According to DFT (r2SCAN), Fe3VO6 (space group Pna21) has a largest site-resolved magnetic moment of 3.68 Bohr magnetons, a saturation magnetisation μ_0M_s of 0.33 T and an energy of the lowest non-ferromagnetic order relative to the ferromagnetic state of -245 meV per magnetic atom.